First-principles data

formula  symmetry  case  theory  remark  result
gaseous NbF5(NH3)⁺  -  doublet, in loosely held pieces, cation of: amminepentafluoroniobium  ωB97X-D3(BJ)  -  Hirshfeld atomic charge of Nb 1.22 e; Hirshfeld q_min(F) -0.25 e; max. Hirshfeld charge on one F atom -0.19 e; Hirshfeld spin density on Nb 0.00; Hirshfeld spin population per F atom 0.00
titanium trialuminide  No. 139  Na diffusing by the vacancy mechanism, on Al's site, paired with a vacancy of Al, rich limits set by the pure elements or spontaneous vacancies, ignoring other compounds  r2SCAN  this method missed its lab check; an upper bound; diffusion in real samples may be far faster  Q with thermal equilibrium vacancies (Ti-rich limit) 3.08 eV; Q with thermal equilibrium vacancies (Al-rich limit) 3.66 eV
MgSiO3 glass  -  reaction Si-O + H2O → Si-OH + H-O of one molecule with one Si-O bond, at one 1.62 Å bond picked as typical, with the attacked Si bonded to 4 O, and the leaving O to 1 Si and 2 Mg at angles of 98° and 130° to the bond  transition-state theory on r2SCAN+rVV10  not checked against measurements; a learned potential made the glass; other bonds change too; may be several orders of magnitude too high; the search is unsure in glasses with a metal; rough, as the saddle's unstable mode wasn't resolved; the attacked bond doesn't fully break; no tunnelling or back reaction  log₁₀ k_eff (effective rate per bond in s⁻¹, equilibrium with 1 bar gas, 25 °C) -34.8
one Sr atom on free-standing monolayer 1H-TaS2 with one S vacancy in the upper face  -  -  RPBE on rev-vdW-DF2 geometries  the same calculation in r2SCAN+rVV10 missed its lab check  transition-state energy for penetration relative to the free atom 1.96 eV; energy change from an adatom on the pristine sheet to the transition state for crossing the sheet 6.08 eV
amorphous Al2O3 with 7.2 OH per nm²  -  reaction O-H* + MoO2Cl2 → O-MoO2Cl* + HCl at a full inhibitor layer of isopropanol (bound by iPrOH + OH* → C3H7O* + H2O; 3.6 per nm²), 1.11 nm² cell, gas at 10 Pa  transition-state theory on rev-vdW-DF2//r2SCAN+rVV10  not checked against measurements; one patch of a glass that a learned potential made; the slab has a lower form; with estimated vibrations  log10 of the net rate per site in s⁻¹ at 250 °C, for this reaction in the absence of competing ones -3.7; log10 of the net rate per site in s⁻¹ at 400 °C, for this reaction in the absence of competing ones -3.2; log10 of the net rate per site in s⁻¹ at 550 °C, for this reaction in the absence of competing ones -2.8
O-precovered Mo(110) (θ = 0.5 ML, threefold hollows, 2×1 structure)  -  reaction RuO4 → RuO3* + O*, 1.12 nm² cell  rev-vdW-DF2//r2SCAN+rVV10  r2SCAN+rVV10 missed its lab check on barriers; a higher saddle may lie on the way; other bonds change too  apparent barrier (transition state vs. separated reactants) -5.95 eV
gas-phase DEA pathway from Ga(OAc)2 to the fragment anion OAc⁻ and its neutral counterpart Ga(OAc)  -  -  r2SCAN-D4//ωB97X-D3(BJ)  not checked against measurements  thermochemical reaction threshold ΔE(0 K) -0.62 eV
loss of one H atom from adsorbed SiHCl to the surface, forming SiCl* and H*, on Si-terminated Mo5Si3(110)  -  -  RPBE//rev-vdW-DF2  -  transition-state energy relative to the adsorbed reactant 0.40 eV